{"formula": "Ba3Zn2P4", "sg": "C2/m", "case": "(20-1) surface", "xc": "r2SCAN", "E_surf [J m-2]": 0.53}
{"formula": "foordite tin niobate(31-1) surface", "xc": "r2SCAN", "E_surf [J m-2]": 0.70}
{"formula": "Fe4Ba4O11(-111) surface", "sg": "P1, #1", "xc": "r2SCAN", "remark": "may be polar", "E_surf [J m-2]": 0.90}
{"formula": "Cu5Pd5Sm2(103) surface", "sg": "Pmmm, #47", "xc": "r2SCAN", "E_surf [J m-2]": 1.60}